First-principles data

According to HSE06 on r2SCAN+rVV10 geometries, the polar Pca2₁ phase of ZrO2 with 9.38 cat.% Ca and compensating vacancies on 4.69% of O sites (zero pressure, single Zr29Ca3O61 SQS realization, lowest switching path found with all atoms free to move independently, 32 f.u.) (remark: the polar phase is strongly distorted) has a calculated E_gap (at the transition state) of 5.04 eV.
At the HSE06 on r2SCAN+rVV10 geometries level, the 180° domain wall on (100) in polar orthorhombic (Pca21) HfO2 (with the tetragonal pattern reversed and the polar layers in register, at +2% biaxial strain across the polar axis) (remark: not checked against measurements) shows a calculated E_gap (of a single domain, on the supercell's k-mesh) of 6.10 eV, a calculated E_gap (with the walls, on the supercell's k-mesh) of 5.94 eV, an upward shift of the valence band top from its single-domain position of 0.03 eV and an E_c − E_c(single domain) of -0.12 eV.